First-principles data

tetragonal Ta2Nb2CrN5(110) slab (I4mm, No. 107), 4.3 Å film / r2SCAN+rVV10 (remark: not the ground state) / electron work function 3.12 eV
CdMn2Br6, neutral vacant Mn site (VMn) in a sheet, 36-atom cell, from the pure elements / DFT-PBEsol / formation energy E_f 1.87 eV
Y5Zr3N8 (R-3m), neutral Y vacancy (site 2 of 3), 32-atom cell, from the pure elements / r2SCAN+D3(BJ)-ATM / formation energy E_f 4.91 eV
fluorite-type PtIn2, Rh atom occupying an In lattice site (RhIn), 1 in 16 / vdW-DF3-opt2 (remark: doubtful) / DOS near E_F (about ±0.4 eV) 0.366 states/eV per atom
tetragonal Ca2RhPd3Ge4 (P-4m2, No. 115) / mBEEF / DOS near E_F (about ±0.4 eV) 0.430 states/eV per atom
Ag2PdF4, slab model of the (010) surface, about 9 Å thick (on the ordered crystal's own axes), with H for the outermost F / DFT-r2SCAN / electron affinity χ 4.74 eV
tetragonal Pt4Cu(110) slab (I4/m, No. 87), 4.3 Å film / DFT-PBEsol / electron work function 5.65 eV
monoclinic InSb3STe5 (Cm, No. 8), free-standing 2D crystal, 3 layers / PBEsol+D3 (remark: doubtful) / VBM depth below vacuum 5.09 eV
scheelite-type hafnium germanate, Ru atom occupying a Hf lattice site (RuHf), 1 in 4 / DFT-r2SCAN / a-axis length 4.840 angstrom / lattice parameter c 10.54 angstrom / avg. dopant–NN distance (8 neighbors) 2.210 angstrom / ΔV_atom/V_atom -0.400 %
monoclinic PdAu2Sn2 (C2/c, No. 15) / DFT-r2SCAN (remark: doubtful) / DOS near E_F (about ±0.2 eV) 0.337 states/eV per atom
Ti7Co6 (R-3m), (10-11) surface, 4.2 Å film / DFT-r2SCAN (remark: doubtful) / surface energy σ 2.56 J m-2
orthorhombic Ti4In (Immm, No. 71) / PET-MAD-S 1.6 (machine-learned potential) / Hill-averaged shear modulus G_H 44.52 GPa / isotropic Young's modulus in the Voigt–Reuss–Hill (VRH) scheme 115.1 GPa / ν_VRH 0.292 / polycrystalline longitudinal sound velocity 5.181 km s⁻¹ / transverse elastic wave velocity in the polycrystal 2.807 km s⁻¹ / elastic-constant Debye temperature T_D 355.8 K